Task: estimate the r²SCAN result for a Zn atom (bonded to 3 O at 1.84 to 1.94 Å) in InGaZnO₄ (amorphous, quench rate = 270 K/ps) (defect-free, melt-quenched sample 2) (remark: such values missed their lab check; a learned potential made the glass).
Answer: QCC C_Q for Zn-67 47.6 MHz and asymmetry parameter of the nuclear quadrupole interaction 0.51